Calculated properties

With r²SCAN, we obtain for magnesium titanium tungsten oxide (MgTiWO6) [#143] a crystallographic density D_x of 6.07 g cm⁻³ and a crystal binding energy relative to isolated atoms of 6.25 eV atom⁻¹.
Calculations on LuMnO3 [Pnma] with r²SCAN yield a crystallographic density D_x of 8.45 g cm⁻³, an E_hull (compound itself excluded from the hull) of 33 meV atom⁻¹ and a crystal binding energy relative to isolated atoms of 6.21 eV atom⁻¹.
Calculations on intermetallic Cr3Pt4Ga [#123] with r²SCAN yield a crystallographic density D_x of 14.39 g cm⁻³, an E_hull (compound itself excluded from the hull) of 10 meV atom⁻¹, a crystal binding energy relative to isolated atoms of 5.03 eV atom⁻¹ and a DOS at E_F of 0.53 per eV per atom.
With r²SCAN+U, we obtain for titanium vanadium oxide (Ti3VO8) [#21] a crystallographic density D_x of 3.90 g cm⁻³ and an E_hull (compound itself excluded from the hull) of 109 meV atom⁻¹.
With r²SCANh, we obtain for Be4Ga2Ge3SiN10 [#5] a crystallographic density D_x of 4.96 g cm⁻³ and an E_hull (compound itself excluded from the hull) of 37 meV atom⁻¹.
With r²SCAN+rVV10, we obtain for Sn(NO3)2 [#164] a crystallographic density D_x of 3.44 g cm⁻³, an E_hull (compound itself excluded from the hull) of 314 meV atom⁻¹ and a crystal binding energy relative to isolated atoms of 3.84 eV atom⁻¹.
With r²SCAN, we obtain for cobalt palladium germanide (CoPd5Ge3) [#25] a crystallographic density D_x of 10.15 g cm⁻³, an E_hull (compound itself excluded from the hull) of 42 meV atom⁻¹, a crystal binding energy relative to isolated atoms of 4.50 eV atom⁻¹ and a DOS at E_F of 0.21 per eV per atom.
With r²SCAN+rVV10, we obtain for V2SiSe5 [#2] a crystallographic density D_x of 4.76 g cm⁻³, an E_hull (compound itself excluded from the hull) of 46 meV atom⁻¹, a crystal binding energy relative to isolated atoms of 4.30 eV atom⁻¹ and a DOS at E_F of 0.19 per eV per atom.